DFT results

r²SCAN gives K5AlO4 in P2_1/c, #14 a mean atomic volume of 18.7 Å³/atom.

r2SCAN+rVV10 gives RaPtBi in P-6m2 a mean atomic volume of 32.4 Å³/atom.